compound	space group	case	theory	remark	result
InAl₃P₄	P4̄3m	Ir-for-In substitution, ordered alloy	r²SCAN	the spin is unsure	number of unpaired electrons in the +2 charge state 0.0; number of unpaired electrons in the +1 charge state 1; local magnetic moment on the Ir atom in charge state +1, within its PAW sphere 0.37 μB
amorphous Ga-Zn oxide (Ga:Zn = 5:1)	-	O atom (bonded to 2 Ga and 1 Zn; to 3 Ga and 1 Zn without the defect; 3.12 Å from the defect) at an O vacancy (charge 0; the missing O was bonded to 3 Ga; nearest metals Ga at 1.5 Å, Ga at 1.8 Å, Ga at 2.4 Å, Zn at 3.2 Å and Ga at 3.5 Å)	LAK on r2SCAN geometries	such values missed their lab check; a learned potential made the glass	¹⁷O quadrupolar coupling constant C_Q 5.70 MHz
hexagonal La2O3	P-3m1	Ge on La's site, net spin 1 μB at charge -2 and 0 μB at charge -3	r²SCAN	one charge is never the lowest (negative U); it has rearranged away from the named sites; the host also self-traps holes; such energies were too low in their lab check	vertical emission energy for radiative capture of a hole by the defect in charge state -3 2.62 eV
conversion of 5 gaseous TiF₄ and 16 gaseous Si₂Cl₆ into solid Ti₅Si₃, 19 gaseous SiCl₄ and 10 gaseous SiCl₂F₂	-	-	CCSD(T) with measured sublimation enthalpies and rev-vdW-DF2's formation energy of the solid	-	change in enthalpy on reaction, ΔH, at 298 K -10.47 eV